DFT results

[DFT (LDA)] FeB4 [Pnnm], (001) surface, 9.0 Å film: E_vac − EF = 5.65 eV
[DFT (PBEsol)] ordered W0.5Mo0.5Si0.5Ge1.5 [#8], (010) surface, d_slab = 6.5 Å: E_vac − EF = 4.83 eV
[DFT (PBEsol)] BaCu2Si [P63/mmc], (10-10) surface, 10.7 Å film: E_vac − EF = 2.96 eV
[DFT (PBEsol)] MoPAs [Cmc21], (010) surface, 11.5 Å film: E_vac − EF = 4.79 eV
[DFT (PBEsol)] Ag4Au5Zn [#123], (110) surface, d_slab = 8.1 Å: E_vac − EF = 4.64 eV
[hybrid DFT (HSE06)] GeRhTi, (11-20) thin film, thickness ≈ 9 Å, indices referred to the ordered cell, Cu substituted for the outermost Rh: E_vac − EF = 4.34 eV
[r2SCAN+SOC] Ta2NbWC4 [P4mm], (110) surface, 6.6 Å film: E_vac − EF = 3.65 eV
[DFT (r2SCAN)] Ca3CuN2O [P4/mmm], (110) surface, 7.4 Å film: E_vac − EF = 3.35 eV
[DFT (r2SCAN)] Bi2InPd6, (10-10) thin film, thickness ≈ 13 Å, indices referred to the ordered cell, Zn substituted for the outermost Pd: E_vac − EF = 4.13 eV
[DFT (PBEsol)] CaGa2Pt2, (100) thin film, thickness ≈ 8 Å, indices referred to the ordered cell, Ba substituted for the outermost Ca: E_vac − EF = 3.45 eV
[hybrid DFT (HSE06)] Ag2Mg6Pt [#164], (10-11) surface, d_slab = 14.7 Å: E_vac − EF = 3.38 eV
[MS-B86bl] Ge2Pd2Pt [#36], (010) surface, d_slab = 6.8 Å: E_vac − EF = 4.37 eV
[HISS] Al2Cu2Ni [#8], (010) surface, d_slab = 7.1 Å: E_vac − EF = 4.43 eV
[DFT (r2SCAN)] InNb2Ru3 [#123], (110) surface, d_slab = 6.7 Å: E_vac − EF = 4.61 eV
[DFT (PBEsol)] Ag2AlBa, (11-20) thin film, thickness ≈ 11 Å, indices referred to the ordered cell, Au substituted for the outermost Ag: E_vac − EF = 3.34 eV
[DFT (r2SCAN)] HfMnRhTi, (110) thin film, with a thickness of about 9 Å (remark: doubtful): E_vac − EF = 4.16 eV
[hybrid DFT (HSE06)] NiPPd [#129], (100) surface, d_slab = 3.6 Å: E_vac − EF = 4.93 eV
[DFT (r2SCAN)] ordered Hf0.5Zr0.5Ge [#26], (010) surface, d_slab = 5.3 Å: E_vac − EF = 3.98 eV
[DFT (r2SCAN)] Fe2CoPtB2 [Fmm2], (110) surface, 7.4 Å film: E_vac − EF = 4.49 eV
[DFT (PBEsol)] VMnFeAl [F-43m], (110) surface, 8.0 Å film (remark: doubtful): E_vac − EF = 4.84 eV
[mBEEF] SiW [#129], (001) surface, d_slab = 11.2 Å: E_vac − EF = 4.14 eV
[hybrid DFT (HSE06)] ZrAu [P4/mmm], (110) surface, 10.7 Å film: E_vac − EF = 3.76 eV
[optPBE-vdW] Ag7Cu [Cmmm], (100) surface, 15.5 Å film: E_vac − EF = 4.47 eV
[hybrid DFT (HSE06)] Al2MoTi3 [#164], (10-10) surface, d_slab = 11.6 Å: E_vac − EF = 4.01 eV